{"compound": "adsorbed BF3 on bare Ni(111)", "system": "coverage 1.20 × 10¹⁴ cm⁻², molecular state", "method": "r2SCAN+rVV10", "net Bader charge of the adsorbate [e]": -0.08, "ΔΦ [eV]": -0.11, "unsigned net spin moment of the adsorbate by Hirshfeld population analysis [μB]": 0.00}
{"compound": "magnesia (MgO)", "system": "Mg-site Re", "method": "DD-RSH-CAM", "d_NN(Re–O) at q = +5 [Å]": 1.84, "rhenium displacement from the lattice site in the +5 charge state [Å]": 0.00, "d_NN(Re–O) at q = +4 [Å]": 1.84, "rhenium displacement from the lattice site in the +4 charge state [Å]": 0.00, "d_NN(Re–O) at q = +3 [Å]": 1.93, "rhenium displacement from the lattice site in the +3 charge state [Å]": 0.01}
{"compound": "H-terminated Si0.5Ge0.5(100)-(2×1) with one H per dimer atom", "system": "reaction Si-H* + ZnEt2 → Si-ZnEt* + C2H6 (ligand exchange on a hydrogen-ended surface), 1.22 nm² supercell", "method": "transition-state theory on HSE06-D3(BJ)//r2SCAN+rVV10", "remark": "not checked against measurements; one random arrangement of the alloy", "log₁₀ of the first-order rate constant for reaction from the adsorbed state, in s⁻¹, at 100 °C": -5.3, "log₁₀ of the first-order rate constant for reaction from the adsorbed state, in s⁻¹, at 200 °C": -1.4, "log₁₀ of the first-order rate constant for reaction from the adsorbed state, in s⁻¹, at 300 °C": 1.1, "log₁₀ of the first-order rate constant for reaction from the adsorbed state, in s⁻¹, at 400 °C": 2.8}
{"compound": "gaseous GeMeF3⁻", "system": "doublet, anion of: trifluoro(methyl)germane", "method": "ωB97X-D3(BJ)", "lowest Hirshfeld spin population among the fluorine atoms": 0.03, "maximum Hirshfeld spin population ρ_s(F)": 0.12}
{"compound": "H/Si(100)-(2×1) with H-Si-Si-H dimers", "system": "etch step (*Si)2(*SiH)SnF + HF(g) → (*Si)2SnF2 + *SiH2 (HF breaking the Sn-Si dimer bond; Sn in place of the reacting Si atom), cell area 1.18 nm²", "method": "rev-vdW-DF2//r2SCAN+rVV10", "remark": "r2SCAN+rVV10 missed its lab check on barriers", "E(TS) − E(adsorbed reactants) [eV]": 1.28, "transition-state energy minus the sum of the isolated reactant energies [eV]": 0.70, "reverse barrier [eV]": 1.19}
{"compound": "the gas-phase oxidative addition CuCl + CH4 → CuH(CH3)Cl", "method": "ωB97M-V//ωB97X-D3(BJ)", "remark": "this method missed its lab check on activation energies", "ΔH‡ (298 K, triplet path, vs. separated reactants) [kJ mol⁻¹]": 357.5}
{"compound": "hydroxylated (-111) surface of monoclinic ZrO2, with 4.5 bridging OH groups per nm²", "system": "reaction O-H* + Mo(PhEt)2 → O-Mo(PhEt)(PhEt·H)* (Mo(PhEt)2 = bis(ethylbenzene)molybdenum), at a gas pressure of 10 Pa, in a 1.33 nm² simulation cell", "method": "transition-state theory on rev-vdW-DF2//r2SCAN+rVV10", "remark": "this method missed its lab check on sticking probabilities; a lower path may exist; the product can fall back, so it assumes a further step that takes 1 s; with estimated vibrations", "lg(r_net / s⁻¹) per site, competing pathways excluded, T = 150 °C": -10.5, "lg(r_net / s⁻¹) per site, competing pathways excluded, T = 250 °C": -11.3, "lg(r_net / s⁻¹) per site, competing pathways excluded, T = 350 °C": -11.9, "lg(r_net / s⁻¹) per site, competing pathways excluded, T = 450 °C": -12.2}
{"compound": "polar Pca2₁ phase of Hf0.5Zr0.5O2 with 6.25 cat.% Ba and compensating vacancies on 3.12% of O sites", "system": "single-domain (001) epitaxial film at -2% in-plane biaxial strain, single Hf15Zr15Ba2O62 SQS, 1 ∥ long axis, 3 ∥ polarization defined relative to the fluorite phase", "method": "PBEsol", "remark": "not checked against measurements", "elastic constant C11 [GPa]": 391, "elastic constant C22 [GPa]": 316, "elastic constant C33 [GPa]": 347, "elastic constant C23 [GPa]": 121, "elastic constant C13 [GPa]": 126, "elastic constant C12 [GPa]": 166}
{"compound": "a Ga dangling bond (backed by three N) near the interface of Si3N4 on the polar faces of GaN", "system": "0.6 Å into the GaN from interface 1, the Ga face, (0001), of GaN against Si3N4, total charge 0, reaction: Ga• + H2 → Ga-H + H", "method": "r2SCAN+rVV10 + transition-state theory with a kT/h prefactor", "remark": "one path at one site in one model; a route with other bond changes is lower; the released atom ends up bonded, not free; an end point may not be fully relaxed; not checked against measurements", "log10 k_r (s⁻¹, ZPE-corrected, T = 125 °C)": 10.6, "log10 k_r (s⁻¹, ZPE-corrected, T = 400 °C)": 11.8}
{"compound": "polar Pca2₁ phase of HfO2 with 6.25 cat.% Gd and compensating vacancies on 1.56% of O sites", "system": "single-domain (001) epitaxial film at -1% in-plane biaxial strain, single Hf30Gd2O63 SQS, 1 ∥ long axis, 3 ∥ polarization defined relative to the fluorite phase", "method": "r2SCAN+rVV10", "clamped-ion piezoelectric coefficient e33 [C/m²]": 0.60, "internal-relaxation part of the piezoelectric stress coefficient e33 [C/m²]": -1.78, "clamped-ion elastic constant C33 [GPa]": 452}
{"compound": "interstitial H near the Si(001)/HfO2 interface", "system": "7.9 Å into the Si from interface 2, the lower (001) face of Si against HfO2, bonded to 2 Si at charge +1, bonded to 1 Si at charge -1", "method": "TASK", "remark": "one site in one model; a metastable level in HSE06; its depth differs with its charge; the same calculation in HSE06 missed its lab check", "+1/0 CTL with respect to the VBM of Si [eV]": 0.67}
{"compound": "cyclo[C(CCH3)CHCHCHCH]* -> cyclo[C(CCH3)CCHCHCH]* + H* on Si-terminated CoSi2(111)", "method": "RPBE//rev-vdW-DF2", "intrinsic activation energy of the surface step, from the adsorbed reactant [eV]": 0.36}
{"compound": "gas-phase DEA channel SeO(OH) + e⁻ → SeO⁻ + OH", "method": "ωB97M-V//ωB97X-D3(BJ)", "remark": "not checked against measurements", "thermodynamic threshold (T = 0 K) [eV]": 1.14}
{"compound": "4H-silicon carbide", "space_group": "P6_3mc", "system": "Ti interstitial, 4H polytype, charge +1, spin 3/2, about C3v symmetry, nucleus: Ti with 6 C at 2.12 to 2.34 Å and 6 Si at 2.22 to 2.47 Å, part of the defect and with the most spin", "method": "PBEsol on HSE06 geometries", "remark": "transition-metal guests' couplings missed their lab check; the orbital term is left out, and may be large", "⁴⁷Ti anisotropic hyperfine coupling b (A∥ = a + 2b) [MHz]": -0.01}
{"compound": "a single Rh adatom on Rh(111) with Mn in a quarter of its top layer", "method": "PBEsol", "remark": "the added element's arrangement is assumed", "d_TS(ad–Rh), shortest, lowest-barrier hop [Å]": 2.39, "elevation above the unadsorbed surface's outermost atom at the activated state of the easiest hop [Å]": 1.85, "Bader charge at the saddle point for the most favorable hop [e]": -0.10, "absolute value of the Hirshfeld-projected spin moment on the adatom, easiest-hop TS [μB]": 0.35}
{"compound": "amorphous In-Ga oxide (In:Ga = 3:1)", "system": "O atom (bonded to 4 In; 3.98 Å from the defect) (the higher in coupling of 2 such) at an O vacancy holding two H (charge +2; as one H on metal and a hydroxyl; the missing O was bonded to 1 In and 2 Ga; nearest metals Ga at 1.7 Å, Ga at 2.2 Å, In at 2.4 Å, In at 3.2 Å and Ga at 3.4 Å)", "method": "r²SCAN", "remark": "such values missed their lab check; a learned potential made the glass; includes a lasting rearrangement of the glass", "NQCC C_Q for ¹⁷O [MHz]": 2.87, "η_Q": 0.70}
{"compound": "gas-phase reaction TiF4 + H2S → TiF3(SH) + HF", "method": "PBE0-D3(BJ)", "remark": "not checked against measurements; the saddle lies below the separated products; the barrier from the reactants' complex may be much higher", "enthalpy of activation, ΔH‡, at T = 298 K for a single step, with separated reactants as the zero of enthalpy [kJ mol⁻¹]": 70.3, "entropy change from separated reactants to the transition state of one step (298 K, 1 bar) [J/(mol K)]": -132}
{"compound": "non-crystalline In–Ga–Zn oxide with [In]:[Ga]:[Zn] = 2:2:1", "system": "O atom (neighbours Ga at 1.95 Å (which has 5 O), Ga at 2.05 Å (5 O), In at 2.19 Å (5 O), In at 2.29 Å (6 O)), no defects, quench #7", "method": "r²SCAN", "remark": "not checked against measurements; a learned potential made the glass", "ΔE_B(O 1s, initial state) with respect to the pristine-film O average [eV]": -0.09}
{"compound": "bare W(110) slab", "system": "HfCl4 adsorbed on a full inhibitor layer of 1-hexene (bound by BuCHCH2 → C6H11* + ½ H2; 3.4 per nm²), at a gas pressure of 10 Pa, in a 1.48 nm² simulation cell", "method": "transition-state theory on optB88-vdW//r2SCAN+rVV10", "remark": "not checked against measurements; with estimated vibrations", "base-10 logarithm of the equilibrium fractional coverage of the intact adsorbate at 250 °C, without reactions": -7.1}
{"compound": "gaseous MeCpH", "system": "name: 1-methylcyclopentadiene", "method": "ωB97M-V without VV10//ωB97X-D3(BJ)", "dipole moment [D]": 0.72, "orientationally averaged static electronic polarizability [Å3]": 10.6}
{"compound": "lithium palladium hydride (LiPdH)", "space_group": "P4/mmm", "method": "RPBE", "unit cell dimension a [Å]": 2.820, "c lattice constant [Å]": 4.021}
{"compound": "Be-doped wurtzite Al0.67Sc0.33N with 6.25% cation substitution and compensating N vacancies on 2.08% of N sites", "system": "cell relaxed to zero stress, single Al29Sc16Be3N47 SQS, all units switched together via the layered hexagonal phase", "method": "r2SCAN+rVV10", "remark": "not checked against measurements", "polarization reversal barrier [meV per formula unit]": 101.0, "energy of the polarization-reversed state with respect to the starting state, for a fixed dopant arrangement [meV per formula unit]": 32.2, "P_s along c (ΔP/2) [μC cm⁻²]": 105.9}
{"compound": "first transition state in the aqueous cleavage of the Si-Si bond of Si(SiH3)F2-SiH3 (a cluster model of silicon) by NH3", "system": "3 further explicit waters, etchant at 1 mol/L, associative path; at this point: Si-N forms and Si-O forms", "method": "B3LYP-D4/C-PCM", "Si-Si bond distance (bond to the leaving group) [Å]": 2.366, "unsigned wavenumber of the imaginary mode [cm^-1]": 123}
{"compound": "the reaction cyclo[C(CH2CH3)(SiCl3)CHCHCHCH]* → cyclo[C(CH2CH3)(SiCl2)CHCHCHCH]* + Cl* on Ni/Si-terminated NiSi(111)", "method": "optB88-vdW//rev-vdW-DF2", "remark": "the same calculation in rev-vdW-DF2 missed its lab check", "intrinsic activation energy of the surface step, from the adsorbed reactant [eV]": 1.22, "transition-state energy referenced to the vapour-phase reactant [eV]": -0.53}